D022 Pd$_{3}$V (I4/mmm), (001) slab, a half-occupied layer of Pd termination above VPd / DFT-r2SCAN / local moment on the vanadium atoms nearest the surface 1.19 μB
MnBaSb$_{2}$ (I4/mmm), (105) slab, a half-occupied layer of Sb termination above Mn / r2SCAN+rVV10 / local moment on the manganese atoms nearest the surface 4.24 μB